Simulation summary

When anatase TiO2 with 2 Al for Ti and 2 Ta for Ti in 8 formula units (lowest arrangement found, stress-free, space group C222, the ideal anatase cell's axes a ≤ b) is calculated with r²SCAN+rVV10 (remark: not checked against measurements), the lattice parameter along the a axis is 3.763 Å, the lattice constant b is 3.763 Å, the unit cell parameter c is 9.588 Å and the formula unit volume Vfu is 33.94 Å3. When Ca-site-substituted CaTiO3 in the perovskite structure (1 Mg per 8 f.u.) (stress-free, space group Pm, pseudocubic axes a ≤ b ≤ c) is calculated with r²SCAN+rVV10 (remark: not checked against measurements), the lattice parameter along the a axis is 3.785 Å, the lattice constant b is 3.795 Å, the unit cell parameter c is 3.806 Å, the formula unit volume Vfu is 54.67 Å3, the mean angle subtended at a shared anion by adjacent octahedral cations is 151.8 deg and the largest absolute difference between a cell angle and 90° is 1.1 deg. When wurtzite GaN with Sr on 8.33% of the cation sites and Zr on 8.33% of the cation sites (stress-free, one quasi-random Ga40Sr4Zr4N48 cell) is calculated with PBEsol (remark: not checked against measurements), the cell parameter a is 3.284 Å and the c lattice parameter is 5.263 Å. When wolfram (Pm-3n) is calculated with r²SCAN, the unit-cell edge length a is 5.054 Å. In experiments on it, a = 5.048 Å (A15, 293 K). We ran RPBE on Ba (Fm-3m) (remark: the lattice has imaginary phonons at 295 K in one or more functionals) and found that its unit-cell edge length a is 6.532 Å. When wz-GaN with a cation-site Sc concentration of 20.8% (fully relaxed, single Ga38Sc10N48 SQS) is calculated with r²SCAN, the cell parameter a is 3.256 Å and the c lattice parameter is 5.211 Å. We ran PBEsol on perovskite-type SrGeO3 (space group I4/mcm, zero stress, pseudocubic axes with a ≤ b ≤ c) (remark: its symmetry isn't settled) and found that its lattice parameter along the a axis is 3.795 Å, its lattice constant b is 3.795 Å, its unit cell parameter c is 3.829 Å and its formula unit volume Vfu is 55.14 Å3. We ran PBEsol on NaCl-type GaN with Dy substituting 8.33% of the cations (fully relaxed, single Ga44Dy4N48 SQS) (remark: not checked against measurements) and found that its cell parameter a is 4.293 Å. When wz-AlN with a cation-site La concentration of 33.3% ((0001) epitaxial film, -1% biaxial strain, alloy modeled by one Al32La16N48 SQS) is calculated with r²SCAN (remark: not checked against measurements), the cell parameter a is 3.352 Å and the c lattice parameter is 5.457 Å. We ran r²SCAN on Pca2₁ ZrO2 with 12.5% Ti on the cation sites ((111) epitaxial film, -2% biaxial strain, alloy modeled by one Zr28Ti4O64 SQS) (remark: not checked against measurements) and found that its cell parameter a is 5.229 Å, its b is 4.991 Å and its c lattice parameter is 5.036 Å. When Be-doped, O-deficient anatase TiO2 (1 Be_Ti + 1 V_O in 12 f.u.) (lowest-energy configuration found, zero stress, space group Cm, ideal anatase axes with a ≤ b) is calculated with PBEsol (remark: not checked against measurements), the lattice parameter along the a axis is 3.678 Å, the lattice constant b is 3.780 Å, the unit cell parameter c is 9.728 Å, the formula unit volume Vfu is 33.80 Å3 and the largest absolute difference between a cell angle and 90° is 1.5 deg. When layered hexagonal (held flat) AlN with compensating vacancies on 2.08% of the cation sites and compensating vacancies on 2.08% of the N sites (no applied stress or strain, modeled with an Al47N47 cell) is calculated with r²SCAN+rVV10, the cell parameter a is 3.298 Å and the c lattice parameter is 4.132 Å. When wurtzite AlN with Ge on 6.25% of the cation sites and compensating vacancies on 2.08% of the cation sites (stress-free, one quasi-random Al44Ge3N48 cell) is calculated with r²SCAN+rVV10 (remark: not checked against measurements), the cell parameter a is 3.109 Å and the c lattice parameter is 4.980 Å. We ran r²SCAN on magnesium-doped ZrO2 in the polar Pca2_1 phase, Mg on 3.12% of cation sites with compensating V_O on 1.56% of O sites ((001) epitaxial film, -3% biaxial strain, alloy modeled by one Zr31MgO63 SQS) (remark: not checked against measurements) and found that its cell parameter a is 5.119 Å, its b is 4.918 Å and its c lattice parameter is 5.210 Å. We ran r²SCAN on Sc-doped layered hexagonal GaN (50% of cation sites, layers held flat) (film constrained in plane to the (0001) net of the wurtzite phase, equibiaxial strain -1%, alloy modeled by one Ga24Sc24N48 SQS) (remark: not checked against measurements) and found that its cell parameter a is 3.350 Å and its c lattice parameter is 4.802 Å. We ran r²SCAN on tetrapalladium sulfide (P-421c) and found that its unit-cell edge length a is 5.151 Å and its unit-cell parameter c is 5.616 Å. In the lab, it shows a = 5.115, c = 5.59 Å (tetragonal, Pd4Se type).